At the DFT (r2SCAN) level, InAs3O9 [Cc, no. 9] shows a wavenumber of the most intense Raman band of 963 cm-1, an area fraction of the most intense Raman line in per cent of 15, a Raman scattering efficiency S of the strongest mode of 94 ×10⁻⁹ per cm per sr, a Raman efficiency (total) of 610 ×10⁻⁹ per cm per sr and an average ion-clamped dielectric constant of 3.02.

At the DFT (r2SCAN) level, LiGe2N3 [Cmc21, no. 36] shows a wavenumber of the most intense Raman band of 374 cm-1, an area fraction of the most intense Raman line in per cent of 25, a Raman scattering efficiency S of the strongest mode of 170 ×10⁻⁹ per cm per sr, a Raman efficiency (total) of 660 ×10⁻⁹ per cm per sr and an average ion-clamped dielectric constant of 4.81.

At the DFT (r2SCAN) level, Nb2O2(Se2O5)(SeO3)2 [Pc, no. 7] shows a wavenumber of the most intense Raman band of 669 cm-1, an area fraction of the most intense Raman line in per cent of 14, a Raman scattering efficiency S of the strongest mode of 690 ×10⁻⁹ per cm per sr, a Raman efficiency (total) of 5000 ×10⁻⁹ per cm per sr and an average ion-clamped dielectric constant of 4.20.

According to DFT (r2SCAN), 2H-YCuO2 [P63/mmc] has a wavenumber of the most intense Raman band of 110 cm-1, an area fraction of the most intense Raman line in per cent of 40, a Raman scattering efficiency S of the strongest mode of 75 ×10⁻⁹ per cm per sr, a Raman efficiency (total) of 190 ×10⁻⁹ per cm per sr and an average ion-clamped dielectric constant of 4.64.